First-principles data

| Crystal | Space group | Theory | Bulk elastic modulus [GPa] |
|---|---|---|---|
| triclinic Mn2Al13 | P-1 | r²SCAN | 86 |